DFT results

## Rh3Zn2Sb (#164), uniaxial strain ∥ [11-20]: +3%, transverse dimensions constant
PET-OMat-S (machine-learned potential) results
lowest optical phonon at the zone centre (negative if imaginary): 86.14 cm⁻¹

## CaZnAl (#12)
r2SCAN results
density of states within about 0.2 eV of the Fermi level: 0.429 states/eV per atom
Drude plasma energy (mean over directions): 4.330 eV
resistivity times mean free path, ρλ (mean over directions): 17.07 10⁻¹⁶ Ω m²